Computed values

- Ru2PAs (010) (Pmc21), thickness t = 19.5 Å: DFT-PBEsol density of electronic states g(E) within roughly 0.2 eV on either side of the Fermi level 0.541 states/eV per atom
- ZrVP (100) (Pnma), thickness t = 13.1 Å: revPBE density of electronic states g(E) within roughly 0.2 eV on either side of the Fermi level 0.633 states/eV per atom
- β′-CuZn (110), thickness t = 10.5 Å: DFT-PBE (remark: doubtful) density of electronic states g(E) within roughly 0.2 eV on either side of the Fermi level 0.275 states/eV per atom
- FeCoNi (100) (I4mm), thickness t = 4.9 Å: DFT-r2SCAN density of electronic states g(E) within roughly 0.2 eV on either side of the Fermi level 0.913 states/eV per atom, spin polarization near E_F -64.49 %, highest spin moment of any atom 3.054 μB